Simulation summary

amorphous ternary oxide containing gallium and zinc in a mole ratio of 2 to 1, Zn atom (bonded to 4 O; 3.22 Å from the defect) at interstitial H (charge -1; as H on metal; nearest metals Ga at 1.6 Å, Zn at 1.8 Å, Ga at 2.9 Å, Ga at 3.2 Å and Zn at 3.2 Å); DFT-r2SCAN (remark: such values missed their lab check; a learned potential made the glass; usually not the lowest form at this charge; includes a lasting rearrangement of the glass); ⁶⁷Zn C_Q: 17.8 MHz; asymmetry parameter of the nuclear quadrupole interaction: 0.74
hydrogen-terminated germanium (100) 2×1 surface with one hydrogen atom on every dimer atom, ordered monolayer of the alkene C12H7F17 (Ge-H* + R-CH=CH2 → Ge-CH2CH2R*, R = 1H,1H,2H,2H-perfluorodecyl), 3.13 molecules/nm², 2 per cell; rev-vdW-DF2 (remark: this kind of calculation missed its lab check); adlayer thickness from the outermost atom of the uncoated surface to that of the adsorbates, disregarding hydrogen: 13.2 Å
the reaction SiBr3Cl* → SiBr2Cl* + Br* on Si-terminated tetragonal WSi2(112); RPBE//rev-vdW-DF2 (remark: not checked against measurements); reaction energy E_rxn, non-interacting separate adsorbates: -1.57 eV
electron-attachment-induced fragmentation of vapor-phase SnF₂Cl₂ into SnFCl₂⁻ and neutral F; r²SCAN-D4//ωB97X-D3(BJ) (remark: not checked against measurements); reaction threshold energy from thermochemistry at 0 K: 0.55 eV
beryllium-doped GaAs (F-43m) with a dopant concentration of 3.4×10²⁰ atoms/cm³ (1.56% of the gallium replaced), periodic dopants in the neutral charge state, lattice vectors of the r2SCAN-relaxed undoped host, spin-orbit effects omitted; LAK on r²SCAN geometries (remark: the same calculation in HSE06 missed its lab check); calculated change in the gap between the host-like VBM and CBM on doping: 0.002 eV
HNMe2 adsorbed on fluorinated anatase TiO2(101), with 5.2 terminal F and 5.2 bridging F per nm², intact molecule, surface coverage 0.86 nm^-2; rev-vdW-DF2//r²SCAN+rVV10 (remark: not checked against measurements); adsorbate binding energy Eb (more negative = stronger binding): -0.76 eV
ZrO₂:Y (6.25 cat%) in the monoclinic P21/c phase with compensating V_O on 1.56% of sites, polar-phase (001) in-plane lattice, ε∥ = -1%, this phase in its lowest-energy epitaxial orientation, single quasirandom Zr₃₀Y₂O₆₃ supercell; HSE06 on r²SCAN+rVV10 geometries (remark: not checked against measurements); ΔE relative to the polar Pca2_1 film: -39.1 meV per formula unit
gas-phase dissociative ionization e⁻ + SiMe2F2 → SiMeF2 + CH3⁺ + 2 e⁻; r²SCAN-D4//ωB97X-D3(BJ) (remark: not checked against measurements); reaction threshold energy from thermochemistry at 0 K: 14.02 eV
adsorbed N₂H₄ on Mo(321); rev-vdW-DF2; zero-point energy change on adsorption (ΔZPE): 0.06 eV; q_Bader(ads): 0.03 e; work function shift on adsorption at 1 adsorbate per 1.11 nm²: -1.11 eV; largest harmonic frequency of the adsorbed species: 3391 1/cm
antipolar orthorhombic (Pbca) ZrO2 with Pb on 3.12% of the cation sites and compensating vacancies on 1.56% of the O sites, stress-free, one quasi-random Zr31PbO63 cell; DFT-PBEsol (remark: not checked against measurements); relative energy with respect to the ferroelectric Pca2_1 phase: -8.4 meV per formula unit
Si(111), with one H on each top Si atom, then modified (added H: 3.5 per nm²), recoil ejection of SiH2 from the surface, kick along the outward normal to the group SiH2 as a whole, which has 2 Si-Si bonds to the surface and whose Si lies 0.94 Å below the highest atom, 1.15 nm² cell at 0 K, one trajectory after a recoil of 6.554 eV; r²SCAN molecular dynamics; instantaneous restoring force experienced by the SiH₂ moiety at time 8.37 fs: 2.66 eV/Å; instantaneous restoring force experienced by the SiH₂ moiety at time 17.48 fs: 3.41 eV/Å; instantaneous restoring force experienced by the SiH₂ moiety at time 28.77 fs: 3.22 eV/Å; instantaneous restoring force experienced by the SiH₂ moiety at time 43.73 fs: 1.90 eV/Å; instantaneous restoring force experienced by the SiH₂ moiety at time 65.55 fs: 0.4 eV/Å; instantaneous restoring force experienced by the SiH₂ moiety at time 94.15 fs: 0.2 eV/Å
oxygen vacancy in amorphous In–Ga–Zn–O (In:Ga:Zn = 1:3:2), N = 168 atoms, sample 1; DD-PBE0 (remark: a learned potential made the glass; not checked against measurements; corrected for the glass's own relaxation); (+2/0) charge transition level below the conduction band minimum, between the most stable site of each charge state: 0.32 eV
surface-bound SiI₃OH on (10-11)-oriented hexagonal MoSi₂ with silicon termination; RPBE//rev-vdW-DF2 (remark: the same calculation in rev-vdW-DF2 missed its lab check); adsorption energy ΔE_ads (exothermic negative): 0.18 eV; formation energy referenced to gas-phase H₂O, SiH₄, HI and H₂: -2.24 eV
Ia-3 phase of In₂O₃ in which silicon substitutes for 6.25% of the indium atoms (1.9×10²¹ dopants per cm³), ordered neutral dopants, site CN = 6 (O neighbors), undoped-host lattice (r2SCAN), site sym. -3, w/o SOC; LAK on r²SCAN geometries (remark: not checked against measurements; another form is close in energy, and other methods may prefer it); calculated average energy of the dopant-induced band in the gap above Ev: 0.08 eV; calculated lowest energy of the dopant-induced band in the gap, referenced to the top of the valence band: 0.00 eV; calculated upper edge of the in-gap impurity band relative to the VBM: 0.14 eV; fractional occupancy f of the in-gap impurity band: 100 %; Si character of the in-gap impurity band: 0.0 %; degree of localisation of the in-gap impurity band on the atoms neighbouring Si: 61 %
anatase TiO₂ co-doped with 2 In substituting for Ti and 2 interstitial H per 8 formula units, lowest in energy of the arrangements tried, cell shape and volume relaxed; r²SCAN+rVV10 (remark: this method missed its lab check; these methods wrongly put other TiO2 phases below rutile); energy with the rutile phase taken as zero: 79.9 meV per formula unit
Rh(211): cyclo[C(CH₂CH₃)CH₂CH₂CH₂CH₂]* → cyclo[C(CH₂CH₃)CH₂CH₂CH₂CH]* + H*; r²SCAN+rVV10//rev-vdW-DF2 (remark: not checked against measurements; the slab's lower magnetic state isn't used); reaction energy E_rxn, non-interacting separate adsorbates: -0.75 eV